compound & case & method & remark & energy relative to AbA Bc stacking [meV per unit cell] & distance from the top atomic plane of the lower layer to the bottom atomic plane of the upper layer [Å] \\
\hline
boron phosphide stacked AbA Ca on WSSe whose S, W and Se planes run from the bottom up & sites lettered from the bottom, anions in capitals, strained to a common lattice & rev-vdW-DF2 & not checked against measurements; sensitive to the choice of valence shells & 46.89 & 3.666 \\